DFT results

CoPd₃Ge₂Si₂ [Pm, #6]
functional: DFT-PBEsol
mean bond length between the Pd site and its 10 nearest neighbours: 2.666 Å

Pd₈GeSi₇ [Cm, #8]
functional: DFT-PBEsol
mean bond length between the Pd site and its 10 nearest neighbours: 2.660 Å